Computed values

Compound & Space group & Case & Theory & Result \\
\hline
tetragonal Cs₅HBr₄ & #139 & (100) facet, film 10.1 angstroms in thickness & hybrid DFT (HSE06) & VBM depth below vacuum 4.40 eV \\
tetragonal SrZn₂As₂ & #139 & (100) facet, film 8.0 angstroms in thickness & hybrid DFT (HSE06) & calculated E_g (direct) 0.640 eV \\